Simulation summary

1. ZrSi2O6 (C222): DFT-r2SCAN (remark: doubtful: it includes the strain energy of another functional's geometry) ΔH_f -3.2 eV per atom
2. BaPbTi2O6 (#38): DFT (LDA) (remark: doubtful: it includes the strain energy of another functional's geometry) ΔH_f -3.0 eV per atom
3. ordered InP0.2As0.8 (#8): PBE+SOC (remark: doubtful: it includes the strain energy of another functional's geometry) ΔH_f -0.3 eV per atom
4. Fe13Sn3 (#221): WC (remark: doubtful: it includes the strain energy of another functional's geometry) ΔH_f 0.0 eV per atom
5. rock-salt LaTe (#225): r²SCAN+rVV10 (remark: doubtful: it includes the strain energy of another functional's geometry) ΔH_f -1.8 eV per atom; vs experiment: formation enthalpy = -279.2 kJ/mol (298 K, Knudsen effusion mass spectrometry)
6. Sn2HfGeP4 (#8): DFT-PBE ΔH_f -0.1 eV per atom
7. Al3PAsSb (#156): LAK ΔH_f -0.5 eV per atom
8. Li4Eu7Hg4Ge10 (Cmmm): PBE+U ΔH_f -0.5 eV per atom